First-principles data

lonsdaleite (C) (space group P63/mmc), (0001) surface, 18.7 Å film, hydrogen-capped by DFT (PBEsol) => computed energy gap 2.28 eV [experimental value: bulk C (phase not stated): band gap 5.47 eV (indirect)]
monoclinic magnesium metavanadate (MgV2O6) (space group #12) by MS2 => computed energy gap 2.79 eV
silicon dioxide (SiO2), (001)-oriented slab, t ≈ 8 Å, outermost Si atoms replaced with Ge by hybrid DFT (HSE06) => computed energy gap 2.86 eV
hexagonal CuScSi (space group #189), (10-10) slab, thickness t = 16.4 Å by DFT (PBEsol) => computed energy gap 0.00 eV